Compound, Space group, Functional, E_f [eV atom⁻¹]
chromium titanium oxide (CrTi₂O₅), "Cmcm, no. 63", r2SCAN+U, -2.93
copper gold iodide (CuAuI₄), "P2/c, no. 13", HSE06 hybrid DFT, -0.17
gadolinium tin sulfide (Gd₂SnS₅), "Pbam, no. 55", r2SCAN+rVV10, -1.70
F₆NaP, "R3̄, no. 148", GGA-PBE, -2.72